Computed values

* MnFeP2Te6 in R3, 2D form, 2-layer-thick film: LDA density of states at the Fermi level 0.693 states/eV per atom, degree of spin polarisation around E_F -46.29 %, largest local magnetic moment (spin contribution) 2.881 Bohr magnetons
* Fe2CoMn in P4/mmm, (110) surface, 3.9 Å film: GGA-PBE density of states at the Fermi level 1.395 states/eV per atom, degree of spin polarisation around E_F -32.23 %, largest local magnetic moment (spin contribution) 2.988 Bohr magnetons